Computed values

transition-state theory on rev-vdW-DF2//r²SCAN+rVV10 predicts that the reaction [C2H5O]* + Ru(tmm)(CO)3 → [C2H5O]Ru(tmm)(CO)2* + CO (Ru(tmm)(CO)3 = tricarbonyl(trimethylenemethane)ruthenium) at a full inhibitor layer of ethanol (bound by EtOH → C2H5O* + ½ H2; 6.7 per nm²) on clean tungsten (110) surface (1.48 nm² cell, gas at 10 Pa) (remark: not checked against measurements; from a constrained structure, not a true saddle; with estimated vibrations) has a log10 of the rate constant of the reaction from the adsorbed state in s⁻¹ (250 °C) of -40.4.

transition-state theory on rev-vdW-DF2//r²SCAN+rVV10 predicts that the reaction MoO2Cl2 → MoO2Cl* + Cl* at a full inhibitor layer of aniline (bound by aniline + OH* → C6H6N* + H2O; 3.3 per nm²), less one molecule per cell, on hydroxylated (0001) surface of hexagonal La2O3 with 10.0 OH groups per nm² (1.20 nm² cell, gas at 10 Pa) (remark: not checked against measurements; from a constrained structure, not a true saddle; the slab has a lower form; the surface has many forms, and lower ones may exist; with estimated vibrations) has a log10 of the rate constant of the reaction from the adsorbed state in s⁻¹ (400 °C) of 11.6.

transition-state theory on r²SCAN+rVV10 gives the reaction Hf(NMe2)4 → HfC8H24N4(H)* (in which the surface's O-H bond parts, with what it took from the surface in brackets; Hf(NMe2)4 = tetrakis(dimethylamido)hafnium) at a full inhibitor layer of CF3C2H4SH (bound by CF3C2H4SH + OH* → C3H4SF3* + H2O; 3.3 per nm²) on amorphous HfO2 with 6.7 OH per nm² (1.19 nm² cell, gas at 10 Pa) (remark: not checked against measurements; from a constrained structure, not a true saddle; one patch of a glass that a learned potential made; with estimated vibrations) a Arrhenius activation energy of the reaction from the adsorbed state (250 °C) of 0.16 eV, a log10 of the prefactor of the reaction from the adsorbed state in s⁻¹ (250 °C) of 9.9, a log10 of the rate constant of the reaction from the adsorbed state in s⁻¹ (250 °C) of 8.3, a log10 of the reverse rate constant in s⁻¹ (250 °C) of 7.9 and a log10 of the forward rate per site in s⁻¹, ignoring the reverse reaction (250 °C) of 0.0.

HSE06-D3(BJ)//r²SCAN+rVV10 predicts that the reaction Ru(tmm)(CO)3 → Ru(tmm)(CO)2* + CO (Ru(tmm)(CO)3 = tricarbonyl(trimethylenemethane)ruthenium) at a full inhibitor layer of pinacolborane (bound by HBpin + H* → BC6H12O2* + H2; 1.7 per nm²), less one molecule per cell, on a-Si3N4 with 4.3 NH2/nm² and 4.3 NH/nm² (1.16 nm² cell) (remark: not checked against measurements; an unconfirmed saddle; its edge-sharing tetrahedra may be unusually reactive; one patch of a glass that a learned potential made; the slab has a lower form) has a transition-state energy (relative to the separated reactants) of 0.90 eV, an activation barrier (from the adsorbed state) of 1.78 eV and a shift of the transition-state energy by the inhibitor (inhibited less uninhibited surface, each at its best site) of 0.06 eV.

transition-state theory on rev-vdW-DF2//r²SCAN+rVV10 predicts that the reaction HfCp(NMe2)3 → Hf(C5H5)(NMe2)2* + NMe2* (HfCp(NMe2)3 = (cyclopentadienyl)tris(dimethylamido)hafnium) on bare NiAl(110) (0.92 nm² cell, gas at 10 Pa) (remark: this method missed its lab check on sticking probabilities; crowded by its periodic images; the saddle may be that of another motion) has a log10 of the rate constant of the reaction from the adsorbed state in s⁻¹ (250 °C) of 8.2.

transition-state theory on optB88-vdW//r²SCAN+rVV10 predicts that tetrakis(ethylmethylamido)hafnium adsorbed on amorphous Al2O3 with 7.2 F per nm² (2.22 nm² cell, gas at 10 Pa) (remark: not checked against measurements; includes a rearrangement of the surface; one patch of a glass that a learned potential made; the slab has a lower form) has a log10 of the equilibrium fractional coverage by the intact molecule, ignoring reactions (250 °C) of 0.0.

rev-vdW-DF2//r²SCAN+rVV10 predicts that butanethiol adsorbed on bare cubic TaN(100), distorted (1.54 nm² cell) (remark: not checked against measurements; a structure isn't fully relaxed; its electronic state is in doubt; the ideal slab's distortion is peculiar to this cell) has a molecular adsorption energy (negative if bound) of -1.22 eV.

transition-state theory on r²SCAN+rVV10 gives tricarbonyl(trimethylenemethane)ruthenium adsorbed on a full inhibitor layer of 1-hexene (bound by BuCHCH2 → C6H11* + ½ H2; 4.4 per nm²) on clean ruthenium (0001) surface (1.57 nm² cell, gas at 10 Pa) (remark: not checked against measurements; with estimated vibrations) a log10 of the equilibrium fractional coverage by the intact molecule, ignoring reactions (250 °C) of -9.2.

optB88-vdW//r²SCAN+rVV10 gives the reaction [C6H6N]* + MoCl5 → Cl* + [C6H6N]MoCl4* at a full inhibitor layer of aniline (bound by aniline → C6H6N* + ½ H2; 3.7 per nm²) on bare Cu(110) (1.08 nm² cell) (remark: not checked against measurements; a lower path may exist; an unconfirmed saddle; the adsorbed precursor is ionized, so this holds only at about one per cell) an activation barrier (from the adsorbed state) of 0.98 eV.

transition-state theory on optB88-vdW//r²SCAN+rVV10 (no better than guessing on published processes) predicts that the initial uptake of SiH4 with no inhibitor on bare Si(100), with buckled dimers (p(2×2)) versus amorphous Al2O3 with 7.2 OH per nm² (precursor at 10 Pa) (remark: r2SCAN+rVV10 missed its lab check on sticking probabilities; first steps on ideal surfaces, not a film's selectivity; one patch of a glass that a learned potential made; the limits are for a further step that takes 1 s or no time; the slab has a lower form; this approach missed its lab check on selectivity; uptake on Al2O3 is rough) has a lower limit of log10 of the uptake rate on bare Si over that on Al2O3 (600 °C) of 1.6 and a upper limit of log10 of the uptake rate on bare Si over that on Al2O3 (600 °C) of 2.7.

transition-state theory on r²SCAN+rVV10 predicts that the reaction O-H* + MoF6 → O-MoF5* + HF on hydroxylated rutile SnO2(110) with terminal and bridging OH at 4.7 and 4.7 per nm² respectively (1.29 nm² cell, gas at 10 Pa) (remark: this method missed its lab check on sticking probabilities; a lower path may exist; a proton moves first, over the path's highest saddle; includes a surface proton's move; other bonds change too; sensitive to the slab's thickness) has a log10 of the net rate per site in s⁻¹, ignoring competing reactions (150 °C) of 4.2, a log10 of the net rate per site in s⁻¹, ignoring competing reactions (250 °C) of 4.0, a log10 of the net rate per site in s⁻¹, ignoring competing reactions (350 °C) of 3.5 and a log10 of the net rate per site in s⁻¹, ignoring competing reactions (450 °C) of 3.0.

optB88-vdW//r²SCAN+rVV10 predicts that the reaction Ru(C5H5)(CO)2* + H2 → RuH(C5H5)(CO)2* + H* (with that H on an atom that held the fragment, and then RuC7H6O2 leaves to the gas) on amorphous WO3 with 4.1 OH per nm² (a model of tungsten's native oxide), carrying the product of O-H* + RuCpEt(CO)2 → O-Ru(C5H5)(CO)2* + C2H6 (1.46 nm² cell) (remark: not checked against measurements; one patch of a glass that a learned potential made; the precursor's own reaction is doubtful) has an activation barrier (from the adsorbed state) of 1.16 eV, a transition-state energy (relative to the separated reactants) of 1.04 eV, a reaction energy (from the separated reactants to the adsorbed products, with the surface annealed) of -0.12 eV, a reaction energy (from the separated reactants to the separated products, with the surface annealed) of 0.88 eV and a desorption energy of the gaseous product of 1.00 eV.

transition-state theory on optB88-vdW//r²SCAN+rVV10 predicts that H2 adsorbed on hydroxylated monoclinic ZrO2(-111), with 4.5 bridging OH per nm², carrying the product of O-H* + Mo(NMe2)4 → O-Mo(NMe2)3* + HNMe2 (1.33 nm² cell, gas at 10 Pa) (remark: not checked against measurements; a bond of the adsorbed molecule is much longer than in the gas; includes a rearrangement of the surface; the precursor's own reaction is doubtful) has a log10 of the equilibrium fractional coverage by the intact molecule, ignoring reactions (250 °C) of -10.3.

transition-state theory on r²SCAN+rVV10 gives the reaction Mo(NMe2)3* + H2 → MoH(NMe2)2* + HNMe2 on Si(100)-(2×1), with one H on each dimer atom, carrying the product of Si-H* + Mo(NMe2)4 → Si-Mo(NMe2)3* + HNMe2 (1.18 nm² cell, gas at 10 Pa) (remark: not checked against measurements; the precursor's own reaction is doubtful) a Arrhenius activation energy of desorption of the gaseous product (250 °C) of 0.49 eV, a log10 of the prefactor of desorption of the gaseous product in s⁻¹ (250 °C) of 17.2 and a log10 of the rate constant of desorption of the gaseous product in s⁻¹ (250 °C) of 12.5.

r²SCAN+rVV10 gives the reaction MoO2Cl2 → MoOCl2* + O* at a full inhibitor layer of aniline (bound by aniline → C6H6N* + ½ H2; 3.9 per nm²) on 0.50 ML O/Mo(110) in the (2×1) phase (3-fold hollow sites) (1.82 nm² cell) (remark: not checked against measurements; the top may be a constrained point on the way into the layer) a transition-state energy (relative to the separated reactants) of 0.47 eV and a shift of the transition-state energy by the inhibitor (inhibited less uninhibited surface, each at its best site) of 2.66 eV.

transition-state theory on rev-vdW-DF2//r²SCAN+rVV10 predicts that the reaction MoOCl4 → MoOCl3* + Cl* (opening one of the surface's Si-Ge bonds) on Si0.5Ge0.5(100)-(2×1) slab with one H adsorbed on each atom of the surface dimers (1.22 nm² cell, gas at 10 Pa) (remark: this method missed its lab check on sticking probabilities; a lower path may exist; a spin crossing wasn't calculated; a structure isn't fully relaxed; an electron probably moves on adsorption; its electronic state is in doubt; one random arrangement of the alloy; other bonds change too; with estimated vibrations) has a log10 of the rate constant of the reaction from the adsorbed state in s⁻¹ (250 °C) of 3.3.

transition-state theory on r²SCAN+rVV10 gives H2O adsorbed on a full inhibitor layer of butyl(dimethylamino)dimethylsilane (bound by SiMe2(nBu)(NMe2) + H* → SiC6H15* + C2H7N; 2.1 per nm²) on a-SiO2 slab with 4.1 surface OH per nm² (1.45 nm² cell, gas at 10 Pa) (remark: this method missed its lab check on layers' densities and losses; one patch of a glass that a learned potential made; the slab has a lower form) a log10 of the equilibrium fractional coverage by the intact molecule, ignoring reactions (250 °C) of -7.7.

transition-state theory on optB88-vdW//r²SCAN+rVV10 gives the reaction O-H* + Ru(EtCp)2 → O-Ru(EtCp)* + EtCpH (Ru(EtCp)2 = bis(ethylcyclopentadienyl)ruthenium) at a full inhibitor layer of butylphosphonic acid (bound by BuPO3H2 → PC4H10O3* + H*; 2.8 per nm²) on wurtzite CoO(0001) with 5.7 bridging OH per nm² (a model of cobalt's native oxide) (1.40 nm² cell, gas at 10 Pa) (remark: not checked against measurements; an unconfirmed saddle; other bonds change too; the separated products may be too high; this method nearly closes the oxide's gap; with estimated vibrations) a log10 of the net rate per site in s⁻¹, ignoring competing reactions (150 °C) of -34.3, a log10 of the net rate per site in s⁻¹, ignoring competing reactions (250 °C) of -27.7 and a log10 of the net rate per site in s⁻¹, ignoring competing reactions (350 °C) of -23.4.

optB88-vdW//r²SCAN+rVV10 gives the reaction [C3H3N2]* + Ru(tmm)(CO)3 → [C3H3N2]Ru(tmm)(CO)2* + CO (Ru(tmm)(CO)3 = tricarbonyl(trimethylenemethane)ruthenium) at a full inhibitor layer of imidazole (bound by imidazole → C3H3N2* + ½ H2; 3.9 per nm²) on clean TiN(100) surface (1.78 nm² cell) (remark: not checked against measurements; other bonds change too) a reaction energy (from the separated reactants to the adsorbed products) of -0.09 eV and a reaction energy (from the separated reactants to the separated products) of -0.05 eV.

r²SCAN+rVV10 gives the reaction O-[C4H12NSi]* + HfCl4 → O-HfCl3* + [C4H12NSi]Cl at a full inhibitor layer of bis(dimethylamino)dimethylsilane (bound by SiMe2(NMe2)2 + H* → SiC4H12N* + C2H7N; 2.0 per nm²), less one molecule per cell, on amorphous MoO3 with 4.1 OH/nm² (model of the native oxide on Mo) (1.46 nm² cell) (remark: not checked against measurements; a surface atom is drawn up, over an unknown barrier; one patch of a glass that a learned potential made; the reference layer relaxed to a lower form) a reaction energy (from the separated reactants to the adsorbed products) of -0.82 eV and a reaction energy (from the separated reactants to the separated products) of -0.26 eV.

transition-state theory on optB88-vdW//r²SCAN+rVV10 gives dichlorobis(cyclopentadienyl)hafnium adsorbed on amorphous-like RuO2 layer on Ru(0001) with 3.8 surface OH per nm² (modelling Ru's native oxide) (1.57 nm² cell) (remark: not checked against measurements; includes a rearrangement of the surface; its electronic state is in doubt; one patch of a glass that a learned potential made) a Arrhenius activation energy of molecular desorption (250 °C) of 1.41 eV, a log10 of the rate constant of molecular desorption in s⁻¹ (150 °C) of 1.4, a log10 of the rate constant of molecular desorption in s⁻¹ (250 °C) of 4.6, a log10 of the rate constant of molecular desorption in s⁻¹ (350 °C) of 6.8 and a log10 of the rate constant of molecular desorption in s⁻¹ (450 °C) of 8.4.